Calculated properties

At the r²SCAN+rVV10 level, Sn-119 Mossbauer data on BaZnSn$_{2}$S$_{6}$ (C2/c, monoclinic) shows a Sn isomer shift relative to CaSnO$_{3}$ or SnO$_{2}$ of 1.36 mm/s, a Sn quadrupole splitting of -1.48 mm/s, a tin electric field gradient (V$_{zz}$) of 15.7 ×10²¹ V/m² and an EFG asymmetry parameter η at the Sn site of 0.94.

According to r2SCAN, Sn-119 Mossbauer data on Ti$_{2}$Pd$_{2}$Sn (R$\bar{3}$m, rhombohedral) has a Sn isomer shift relative to CaSnO$_{3}$ or SnO$_{2}$ of 1.34 mm/s, a Sn quadrupole splitting of 0.57 mm/s, a tin electric field gradient (V$_{zz}$) of -6.83 ×10²¹ V/m² and an EFG asymmetry parameter η at the Sn site of 0.00.